First-principles data

formula & space group & system & functional & longest distance from Ag to its first shell of neighbours [Å] & change in volume [%] \\
\hline
monoclinic TaW3Ag & Cm & at 7.5 GPa & r2SCAN & 3.201 & -2.845 \\